Simulation summary

Compound & System & Functional & Distance between In and its 3 nearest O neighbours [Å] & Longitudinal force constant Φ$_{L}$(In–O) for the 3 O atoms nearest to In [eV/Å²] & 4th to 6th shortest In–O interatomic distance [Å] & Bond-stretching force constant k between In and its 4th through 6th closest O atoms [eV/Å²] \\
\hline
corundum-type Ga$_{2}$O$_{3}$ & Ga-site In, neutral charge state & PBEsol & 2.06 & 10.2 & 2.21 & 4.1 \\